{"formula": "Ca2SnHfO6", "sg": "P4mm", "xc": "PBEsol", "formation energy [eV per atom]": -2.75}
{"formula": "GeBiInSe4", "case": "free-standing 2D crystal", "xc": "PBE", "formation energy [eV per atom]": -0.37}
{"formula": "titanium monoselenide (TiSe)", "sg": "Pnma", "xc": "LDA", "remark": "doubtful: it includes the strain energy of another functional's geometry", "formation energy [eV per atom]": -1.25, "measured": "TiSe (phase not stated): formation enthalpy = -222 kJ/mol (298.15 K, provisional value, uncertainty 42 kJ/mol, phase homogeneity range uncertain, calorimetry)"}
{"formula": "Mg4GeSiO8", "sg": "P3m1", "xc": "PW91", "remark": "doubtful: it includes the strain energy of another functional's geometry", "formation energy [eV per atom]": -2.54}
{"formula": "rock-salt barium selenide", "xc": "r2SCAN+D3(BJ)", "formation energy [eV per atom]": -2.38, "measured": "formation enthalpy = -89 kcal/mol (298.15 K)"}
{"formula": "TiBiAl2O6", "sg": "R3", "xc": "PBE", "formation energy [eV per atom]": -2.35}
{"formula": "La2LuYO6", "sg": "Pm", "xc": "PBEsol", "formation energy [eV per atom]": -3.50}
{"formula": "Hg2ZnCdTe4", "sg": "I-42m", "xc": "r2SCAN", "remark": "doubtful: it includes the strain energy of another functional's geometry", "formation energy [eV per atom]": -0.39}